Calculated properties

compound; space group; case; theory; remark; result
amorphous indium gallium oxide with an atomic In:Ga ratio of 1:5; -; "O atom (bonded to 3 Ga; 2.72 Å from the defect) at an O vacancy with one H 2.9 Å away (charge -1; as H on metal; the missing O was bonded to 4 Ga; the metals nearest to the vacant site are Ga at 1.4 Å, Ga at 1.5 Å, Ga at 2.4 Å, Ga at 3.5 Å and Ga at 3.8 Å)"; DFT-r2SCAN; "not checked against measurements; a learned potential made the glass; metals trap two of the electrons, and in HSE06 such forms are almost never as stable as charge +1; without the cell's charged background, about 0.2 eV higher per unit of positive charge; with the core hole its sign may differ"; "initial-state ΔBE(O 1s) vs. the O mean in the defect-free film 0.29 eV; initial-state contribution to the O 1s binding energy shift, referenced to the same atom with no defect present 0.38 eV"
tetragonal GeO2; -; Cd_{Ge} center, charge 0, spin 1, about D2h symmetry, nucleus: Ge with 6 O at 1.84 to 1.91 Å, 3.48 Å from the atom with the most spin, mean of 4 alike; r2SCAN on HSE06 geometries; -; "e²qQ/h of ⁷³Ge 24.3 MHz; site spin magnetisation (Voronoi-cell integration) 0.000 electrons"
rutile SnO2; P42/mnm; Cl on O's site, charge +1, no free-carrier scattering, 1e20 defects/cm³, averaged over directions; PBEsol (partly with r2SCAN force constants) + T-matrix and Boltzmann transport; "the same calculation in r2SCAN missed its lab check on dopants that give free carriers; the defect's scattering is probably a little low"; "lattice thermal conductivity at 300 K with a boundary scattering length of 20 nm 9.59 W m⁻¹ K⁻¹; lattice thermal conductivity at 300 K with a boundary scattering length of 100 nm 16.9 W m⁻¹ K⁻¹; lattice thermal conductivity at 300 K with a boundary scattering length of 1000 nm 25.2 W m⁻¹ K⁻¹"
amorphous Al2O3 on amorphous InGaZn4O7; -; "O atom (bonded to 3 Zn at 1.96 to 2.07 Å and 1 In at 2.15 Å; 2.7 Å from the defect's centre; 2.8 Å into the amorphous InGaZn4O7 from the interface) at an O vacancy (charge 0; 2.2 Å into the amorphous InGaZn4O7 from the interface) in a stack"; HSE06 ΔSCF; "atoms' shifts narrowly missed their lab check; one small model of the interface"; ΔBE (O 1s, same atom, with defect minus without) -0.07 eV
a shorted capacitor of polar (Pca21) ZrO2 (001) between W(110) electrodes; -; 8 cation planes thick, bcc W strained to fit the film, abrupt single-domain model, polarization counted from cubic fluorite, with 1/2 O added and 1/2 H added for each outermost cation at its top interface, polarized toward the top interface; TASK on r2SCAN+rVV10 geometries; the same calculation in HSE06 missed its lab check; "Φ_n (P pointing away from the interface) 1.85 eV; electron barrier Φ_e at the interface with positive bound polarization charge 1.61 eV; p-type Schottky barrier with polarisation pointing away from the interface 3.29 eV; hole Schottky barrier height with polarization pointing toward the interface 3.53 eV"
amorphous SiO2 with 4.1 OH per nm²; -; loss peak (mostly the O-H stretch of hydrogen-bonded OH bonded to Hf and Si) in the infrared difference spectrum (after less before, reacting groups only, field normal to the surface, 20 cm-1 line width) of the step O-H* + O-HfBr3* → (O)2HfBr2* + HBr (earlier: HfBr4 binds at O-H and loses Br as HBr), 1.5 nm² cell; r2SCAN+rVV10; "not checked against measurements; one small patch, and a learned potential made the glass; the product may have lower forms"; per-cell reduction in infrared intensity I_IR, from peak height as a single-line equivalent 91 km/mol
Si-Si bond cleavage in SiH(SiH3)2-SiH3 (a cluster model of silicon) by OH⁻ in aqueous solution; -; 6 extra explicit H2O, [etchant] = 1 M, associative pathway; ωB97M-V/SMD//B3LYP-D4; this method missed its lab check; "in vacuo electronic energy contribution to the free energy of activation at 25 °C -47.5 kJ/mol; continuum solvation contribution to ΔG‡ at 25 °C 46.9 kJ/mol; ΔZPE‡ at 25 °C 9.4 kJ/mol; finite-temperature enthalpy correction to the Gibbs free energy barrier (without ZPVE) at 25 °C 2.4 kJ/mol; entropy term (-TΔS) of the free energy barrier at 25 °C 48.1 kJ/mol"
bare Pt(111); -; "surface Pt atom (bonded to 9 Pt, and to C of the adsorbate; 0.2 Å above the adsorbate-free surface's top heavy atom; one of 2 alike) beside reacted AlEt3 (split into C2H5Al (on Pt) and 2 × C2H5 (on Pt)), coverage 0.94 per nm²"; r2SCAN on r2SCAN+rVV10 geometries; other products may be lower; "ground-state Bader charge of Pt 0.06 e; Bader charge of Pt with the core hole (hole charge included) 0.09 e"
amorphous phase of In-Ga-Zn-O with 1:2:1 cation stoichiometry; -; random atom, defect-free; LAK ΔSCF on r2SCAN geometries; "not checked against measurements; a learned potential made the glass"; "ΔE_B(O 1s) relative to the O average in the defect-free film (mean of 64 sites) 0.01 eV; O 1s BE shift vs. the defect-free film's O mean (lowest of 64 sites) -0.84 eV; highest O 1s core-level shift among 64 sites, relative to the mean O 1s binding energy of the defect-free film 0.93 eV; 1σ spread of the O 1s core-level binding-energy shift over 64 sites 0.43 eV; relative O 1s binding energy (O mean in the defect-free film set to zero), mean across the 6 sites with 2 Ga + 1 Zn coordination 0.21 eV; mean O 1s binding energy of the 3 sites bound to 3 Ga minus that of all O atoms in the defect-free film 0.54 eV"
amorphous phase of In-Ga-Zn-O with 2:1:3 cation stoichiometry; -; "O atom (bonded to 4 Zn; 3.37 Å from the defect) at an O vacancy holding two H (charge 0; as two H on metals; the missing O was bonded to 3 In and 1 Zn; nearest metals In at 2.0 Å, In at 2.1 Å, Zn at 2.5 Å, In at 2.6 Å and Zn at 3.2 Å)"; HSE06 on r2SCAN geometries; "such values missed their lab check; a learned potential made the glass; the sign means little, as η is near 1"; oxygen-17 quadrupolar coupling C_Q 1.90 MHz
reaction MoH2Cp2* → MoH2(Cp)* + (Cp)* on Si-terminated tetragonal MoSi2(112) precovered with 4.8 CH3 per nm²; -; simulation cell of 1.65 nm² in the surface plane; rev-vdW-DF2; "the surface itself rearranges; the layer rearranges into a higher form than its reference, and a lower one may exist; DFT didn't follow the whole path"; "Mo-C bond length in the transition state (breaking bond) 3.32 Å; absolute value of the transition-state imaginary frequency, frozen slab 70 cm⁻¹; net Bader charge of the adsorbate at the transition state -0.26 e; change in forward activation energy on including zero-point energy -0.08 eV"
gaseous iodoethane (EtI); -; I atom (bonded to C), isolated gas-phase molecule; all-electron r2SCAN ΔSCF on r2SCAN+rVV10 geometries; -; I 3d5/2 binding energy shift relative to I bonded to H in gas-phase HI -1.19 eV
bare β-Ga2O3(010); -; "band of the rock of CH3 bonded to Si (the highest in wavenumber of 3 such; 3 modes per cell) at the reacting site after the step SiMe3(NMe2) → SiMe3* + NMe2*, 1.4 nm² cell"; r2SCAN+rVV10; "not checked against measurements; the product may have lower forms"; infrared band strength per cell for out-of-plane polarisation 78 km/mol
amorphous phase of In-Ga-Zn-O with 2:1:2 cation stoichiometry; -; "O atom (bonded to 1 In, 1 Ga and 2 Zn; 3.77 Å from the defect) at interstitial H (charge -1; as a hydroxyl; nearest metals In at 2.6 Å, In at 2.6 Å, Zn at 2.8 Å, In at 2.9 Å and Zn at 3.1 Å)"; DFT-r2SCAN; "such values missed their lab check; a learned potential made the glass; it may ionize in a larger cell; metals trap two of the electrons, and in HSE06 such forms are almost never as stable as charge +1"; "oxygen-17 quadrupolar coupling C_Q 2.48 MHz; asymmetry parameter η of the electric field gradient tensor 0.15"
Si(001)/SiO2/ZrO2 stack; -; "interstitial H (charge -1; 2.7 Å into the amorphous SiO2 from the SiO2/ZrO2 interface nearest the channel's upper face; nearest its centre are H at 0.0 Å, Zr at 1.8 Å and O at 2.7 Å) in a stack"; PBEsol on HSE06 geometries; "atoms' shifts narrowly missed their lab check; one small model of the interface"; "defect-induced initial-state O 1s core-level shift for one atom 3.5 Å from the defect center -0.44 eV; defect-induced initial-state Si 2p core-level shift for one atom 3.6 Å from the defect center -0.15 eV; defect-induced initial-state O 1s binding-energy shift averaged over 2 atoms 3.6 Å from the defect center -0.14 eV; defect-induced initial-state O 1s core-level shift for one atom 3.8 Å from the defect center -0.09 eV; defect-induced initial-state O 1s core-level shift for one atom 4.0 Å from the defect center -0.07 eV; defect-induced initial-state Si 2p core-level shift for one atom 4.0 Å from the defect center -0.01 eV"
second intermediate in the aqueous cleavage of the Si-O bond of SiF3-OZr(OH)3 (a cluster model of a silicate of Zr) by water (helped by H3PO4); -; "3 further explicit waters, etchant at 1 mol/L, associative path; at this point: adduct"; ωB97M-V/SMD//B3LYP-D4; -; "Si-O Wiberg bond order (bond to the leaving group) 0.58; IAO charge on the central Si atom 2.02 e; leaving-oxygen IAO charge -0.81 e"
aqueous cleavage of the Si-Br bond of Si(SiH3)3-Br (a cluster model of silicon after a halogen's etch) by HO2⁻ (keeping its O-O bond); -; 3 extra explicit H2O, [etchant] = 1 M, associative pathway; ωB97M-V/SMD//B3LYP-D4; this method missed its lab check; electronic energy of the adduct intermediate relative to the separated reactants -131.7 kJ/mol
bare θ-TaN(0001), ending in Ta; -; "C atom (in C6MoO6; bonded to O and Mo, and to 3 Ta of the surface; one of 4 alike) of reacted Mo(CO)6 (split into C5MoO5 (on Ta) and CO (on Ta)), coverage 1.12 per nm²"; r2SCAN ΔSCF on r2SCAN+rVV10 geometries; "not checked against measurements; the surface is metastable, as it has a lower form; other products may be lower"; "C 1s core-level shift (work function of the adsorbate-free surface added) with respect to C bound to O and Mo in gaseous molybdenum hexacarbonyl -3.83 eV; initial-state part of the C 1s shift (relative to C bonded to O and Mo in gaseous hexacarbonylmolybdenum, after adding the adsorbate-free surface's work function) -0.20 eV; final-state (screening) part of the C 1s shift (relative to C bonded to O and Mo in gaseous hexacarbonylmolybdenum, after adding the adsorbate-free surface's work function) -3.63 eV"
gaseous MnOF2; -; name: difluorooxomanganese; binary-encounter-Bethe (BEB) theory on G0W0 levels//ωB97X-D3(BJ); not checked against measurements; "Maxwell-averaged electron ionisation rate coefficient ⟨σv⟩ at T_e = 2 eV 3.3e-17 m³/s; Maxwell-averaged electron ionisation rate coefficient ⟨σv⟩ at T_e = 3 eV 4.6e-16 m³/s; Maxwell-averaged electron ionisation rate coefficient ⟨σv⟩ at T_e = 5 eV 4.6e-15 m³/s; Maxwell-averaged electron ionisation rate coefficient ⟨σv⟩ at T_e = 10 eV 3.2e-14 m³/s"
interstitial H near the interface of HfO2 on Si(001); -; 0.5 Å into the Si from interface 2, the lower (001) face of Si against HfO2, bonded to 1 O at charge +1, bonded to 2 Hf at charge -1, Fermi level at the VBM of Si, against H2 molecules; DFT-HSE06; "one site in one model; its depth differs with its charge; not checked against measurements"; "ΔE_f, charge state +1 -0.68 eV; ΔE_f, charge state -1 1.09 eV"
amorphous phase of In-Ga-Zn-O with 4:2:3 cation stoichiometry; -; "O atom (bonded to 3 In; 3.41 Å from the defect) at an O vacancy (charge 0; the missing O was bonded to 2 In and 2 Zn; nearest metals Zn at 1.8 Å, In at 1.9 Å, Zn at 2.1 Å, In at 2.4 Å and Ga at 3.4 Å)"; DFT-r2SCAN; "such values missed their lab check; a learned potential made the glass"; "oxygen-17 quadrupolar coupling C_Q 5.27 MHz; asymmetry parameter η of the electric field gradient tensor 0.30"
amorphous gallium zinc oxide with an atomic Ga:Zn ratio of 2:1; -; "O atom (bonded to 3 Ga; 3.48 Å from the defect) at an O vacancy holding two H (charge +2; as one H on metal and a hydroxyl; the missing O was bonded to 2 Ga and 1 Zn; nearest metals Zn at 1.7 Å, Ga at 1.8 Å, Ga at 3.1 Å, Ga at 3.3 Å and Ga at 3.3 Å)"; DFT-r2SCAN; "such values missed their lab check; a learned potential made the glass; includes a lasting rearrangement of the glass"; "oxygen-17 quadrupolar coupling C_Q 6.40 MHz; asymmetry parameter η of the electric field gradient tensor 0.41"
zircon (ZrSiO4); -; N_{O} center, M_tot = 0 μ_B at q = +1, M_tot = 1 μ_B at q = 0; DD-r2SCAN; "one charge is never the lowest (negative U); the same atoms are lower as another defect; a lower electronic state was found; such values missed their lab check"; "vertical PL energy, conduction band electron captured by the defect at q = +1 0.84 eV; optical ionization energy (vertical) for hole detrapping from charge +1 6.84 eV"
(100) surface of silicon, initially bare with p(2×2) buckled dimers, after addition of 10.2 chlorine atoms per square nanometer; -; one impact of a neutral 25 eV Kr atom, normal incidence, b = 1.55 Å and 1.81 Å to Cl atoms at 0.7 Å and 1.9 Å below the top respectively, T_s = 0 K, depth counted from the highest atom of the host, positive below; r2SCAN molecular dynamics; one trajectory, not a mean; "instantaneous depth of the bombarding particle 1.3 fs into the trajectory -2.83 Å; instantaneous depth of the bombarding particle 9.8 fs into the trajectory -2.19 Å; instantaneous depth of the bombarding particle 18.4 fs into the trajectory -1.54 Å; instantaneous depth of the bombarding particle 27.2 fs into the trajectory -0.89 Å; instantaneous depth of the bombarding particle 34.7 fs into the trajectory -0.38 Å; instantaneous depth of the bombarding particle 36.7 fs into the trajectory -0.25 Å"